a shorted capacitor of polar (Pca21) Hf0.5Zr0.5O2 (001) between Ti-ended TiN(111) electrodes (8 cation planes thick, ordered alloy, rock-salt TiN strained to fit the film, abrupt single-domain model, polarization counted from cubic fluorite, with Ta in place of all the outermost cations and 1/2 O added for each outermost cation at its top interface) was studied in RPBE on r2SCAN+rVV10 geometries (remark: not checked against measurements), where its shift in the average of the top and bottom electron barriers on switching the polarization from down to up equals 0.18 eV and its E_up − E_down per unit area equals -0.45 J m-2.
Within TASK on r2SCAN+rVV10 geometries, a short-circuited TiN(111)/HfO2(001)/TiN(111) capacitor with a polar Pca2_1 film and Ti-terminated electrodes (8 cation planes thick, rock-salt TiN strained to fit the film, abrupt single-domain model, polarization counted from cubic fluorite, with 1/2 O removed and 1/2 F added for each outermost cation at its top interface) (remark: not checked against measurements) is found to have a shift in the average of the top and bottom electron barriers on switching the polarization from down to up of -0.32 eV.
a short-circuited metal-insulator-metal stack (metal: Mo(110), insulator: wurtzite Al0.67Sc0.33N(0001)) (8 cation planes thick, ordered alloy with zigzag chains of the rarer cation, bcc Mo strained to fit the film, single domain, with Mg in place of all the outermost cations at its top interface) was studied in LDA on r2SCAN+rVV10 geometries (remark: not checked against measurements; an interface reacted), where its shift in the average of the top and bottom electron barriers on switching the polarization from down to up equals -0.52 eV and its E_up − E_down per unit area equals 0.82 J m-2.
Within RPBE on r2SCAN+rVV10 geometries, a shorted capacitor of polar (Pca21) Hf0.5Zr0.5O2 (111) between Rh(111) electrodes (6 cation planes thick, ordered alloy, fcc Rh strained to fit the film, abrupt single-domain model, polarization counted from cubic fluorite, with 1/2 O removed and 1/2 N added for each outermost cation at its top interface) (remark: not checked against measurements) is found to have a shift in the average of the top and bottom electron barriers on switching the polarization from down to up of -0.14 eV and an E_up − E_down per unit area of -0.04 J m-2.